Calculated properties

| formula | symmetry | functional | atomic volume [A^3/atom] |
|---|---|---|---|
| BaLaPSe | R3m | DFT-PBEsol | 30.7 |